When vacancy diffusion on the Ta sublattice along the (10$\bar{1}$3) twin boundary of WC-type TaN is calculated with r2SCAN (remark: not checked against measurements), the segregation energy from the same defect in bulk TaN (negative if bound) is -1.29 eV.